Computed values

RbNiAsO4 in R-3 by HSE06 -> E_f -1.60 eV/atom
Dy3Hg4Cd in P4/mmm by r2SCAN+rVV10 -> ⟨γ⟩_Wulff 1.09 J m-2, Wulff area ratio A_{hkl}/A_total for the dominant form 27 %, equilibrium morphology flatness 1.055, elongation of the Wulff polyhedron 1, sphericity of the Wulff shape 0.95, 5 nm particle formation energy -0.293 eV/atom
Cu8Ga7AsO16 in C2/m, No. 12 by r2SCANh -> E_f -1.41 eV/atom
Ca2ZnO3 in C2/c, No. 15 by r²SCAN -> bulk modulus B0 96 GPa
Mg3NiO4 in Pm-3m by HSE06 -> largest site-resolved magnetic moment 1.67 Bohr magnetons, magnetization 0.00 T, FM stabilisation energy against the most favourable competing order -135 meV per magnetic atom
Ni2Ga in P63/mmc, No. 194, (11-20)-oriented surface, spin-paired calculation by r²SCAN -> vacuum work function 4.91 eV
hafnia in P42/nmc, No. 137 by r²SCAN -> magnetization M 0.00 μB/atom
YbVO3 in P-1, No. 2 by r2SCAN+U -> E_f -3.10 eV/atom
Ca3TlBi2 in Immm by r2SCAN+rVV10 -> E_f -0.89 eV/atom
ordered In1.75Ga0.25O3 in C2/c, No. 15 by HSE06 -> calculated Eg^dir 2.69 eV, calculated Eg^SOC 2.66 eV
cuprite copper(I) oxide, Ge dopant on an O site by the study of a defect (r2SCAN, against HSE06's band edges) -> E_f(defect) at EF = (EV + EC)/2 for the most favorable chemical potentials 4.53 eV
ZrCu6Si2 in P4/mmm, No. 123, (103)-oriented surface by RPBE -> vacuum work function 4.14 eV
Zr2Ta3Si4 in P21/c, No. 14, (30-2)-oriented surface by r²SCAN -> vacuum work function 4.12 eV
tetragonal molybdenum monoboride, (110)-oriented surface by r²SCAN -> vacuum work function 4.73 eV
Gd24ScGa7O48 in Cm, (021) surface by r²SCAN -> surface formation energy 1.04 J m-2
MnSn3Ge8Te12 in Cm, No. 8 by r2SCAN+rVV10 -> cell volume per atom 28.4 Å^3/atom